We ran r2SCAN meta-GGA on a hydroxyl's H at interstitial H (charge -1; with two electrons trapped on metals) in amorphous Ga-Zn-O with Ga:Zn = 1:2 (remark: such values missed their lab check, which had only other elements; a learned potential made the glass; some sites may ionize in a larger cell; some sites aren't minima in HSE06; most sites include a lasting rearrangement of the glass; most sites are probably less stable than at charge +1) and found that its size of the quadrupole coupling C_Q of ²H (mean over the 10 sites where its O is bonded to 1 Ga and 2 Zn) is 0.218 MHz, its size of the quadrupole coupling C_Q of ²H (mean over the 6 sites where its O is bonded to 2 Zn) is 0.272 MHz and its size of the quadrupole coupling C_Q of ²H (mean over the 8 sites where its O is bonded to 3 Zn) is 0.240 MHz.
We ran HSE06 on r2SCAN geometries on an H on metal at an O vacancy holding one H (charge -1; with two electrons trapped on metals) in amorphous Ga-Zn-O with Ga:Zn = 5:1 (remark: such values missed their lab check, which had only other elements; a learned potential made the glass; some sites include a lasting rearrangement of the glass) and found that its size of the quadrupole coupling C_Q of ²H (mean over the 8 sites where it's bonded to 1 Ga and 1 Zn) is 0.067 MHz.
When a hydroxyl's H at interstitial H (charge +1) in amorphous In-Zn-O with In:Zn = 1:3 is calculated with r2SCAN meta-GGA (remark: such values missed their lab check, which had only other elements; a learned potential made the glass; some sites include a lasting rearrangement of the glass), the size of the quadrupole coupling C_Q of ²H (mean over 31 sites) is 0.217 MHz, the size of the quadrupole coupling C_Q of ²H (lowest of 31 sites) is 0.078 MHz, the size of the quadrupole coupling C_Q of ²H (highest of 31 sites) is 0.296 MHz, the scatter (1σ) of the size of the quadrupole coupling C_Q of ²H (over 31 sites) is 0.056 MHz, the size of the quadrupole coupling C_Q of ²H (mean over the 6 sites where its O is bonded to 2 In and 1 Zn) is 0.192 MHz and the size of the quadrupole coupling C_Q of ²H (mean over the 4 sites where its O is bonded to 1 In and 1 Zn) is 0.196 MHz.
When an H on metal at an O vacancy holding two H (charge +2) in amorphous In-Ga-Zn oxide (In:Ga:Zn = 2:3:1) is calculated with HSE06 on r2SCAN geometries (remark: such values missed their lab check, which had only other elements; a learned potential made the glass; some sites include a lasting rearrangement of the glass), the size of the quadrupole coupling C_Q of ²H (mean over 8 sites) is 0.076 MHz, the size of the quadrupole coupling C_Q of ²H (lowest of 8 sites) is 0.063 MHz, the size of the quadrupole coupling C_Q of ²H (highest of 8 sites) is 0.104 MHz and the scatter (1σ) of the size of the quadrupole coupling C_Q of ²H (over 8 sites) is 0.014 MHz.
We ran LAK on r2SCAN geometries on an H on metal at interstitial H (charge -1) in amorphous In-Zn-O with In:Zn = 5:1 (remark: such values missed their lab check, which had only other elements; a learned potential made the glass; some sites aren't minima in HSE06; some sites include a lasting rearrangement of the glass; most sites probably have a lower form) and found that its size of the quadrupole coupling C_Q of ²H (mean over 30 sites) is 0.054 MHz, its size of the quadrupole coupling C_Q of ²H (lowest of 30 sites) is 0.028 MHz, its size of the quadrupole coupling C_Q of ²H (highest of 30 sites) is 0.102 MHz, its scatter (1σ) of the size of the quadrupole coupling C_Q of ²H (over 30 sites) is 0.017 MHz, its size of the quadrupole coupling C_Q of ²H (mean over the 17 sites where it's bonded to 2 In) is 0.057 MHz and its size of the quadrupole coupling C_Q of ²H (mean over the 5 sites where it's bonded to 3 In) is 0.050 MHz.
When an H on metal at an O vacancy holding one H (charge -1; with two electrons trapped on metals) in amorphous InGaZnO_x (In/Ga/Zn molar ratio 1/3/6) is calculated with LAK on r2SCAN geometries (remark: such values missed their lab check, which had only other elements; a learned potential made the glass; some sites may ionize in a larger cell; some sites aren't minima in HSE06; some sites include a lasting rearrangement of the glass; most sites are probably less stable than at charge +1), the size of the quadrupole coupling C_Q of ²H (mean over the 6 sites where it's bonded to 1 In and 1 Zn) is 0.067 MHz and the size of the quadrupole coupling C_Q of ²H (mean over the 11 sites where it's bonded to 2 Zn) is 0.063 MHz.
We ran r2SCAN meta-GGA on a hydroxyl's H at interstitial H (charge +1) in amorphous In-Ga-Zn oxide (In:Ga:Zn = 1:2:1) (remark: such values missed their lab check, which had only other elements; a learned potential made the glass; some sites include a lasting rearrangement of the glass) and found that its size of the quadrupole coupling C_Q of ²H (mean over 32 sites) is 0.244 MHz, its size of the quadrupole coupling C_Q of ²H (lowest of 32 sites) is 0.159 MHz, its size of the quadrupole coupling C_Q of ²H (highest of 32 sites) is 0.310 MHz, its scatter (1σ) of the size of the quadrupole coupling C_Q of ²H (over 32 sites) is 0.042 MHz, its size of the quadrupole coupling C_Q of ²H (mean over the 8 sites where its O is bonded to 2 Ga) is 0.245 MHz and its size of the quadrupole coupling C_Q of ²H (mean over the 5 sites where its O is bonded to 1 Ga and 1 Zn) is 0.241 MHz.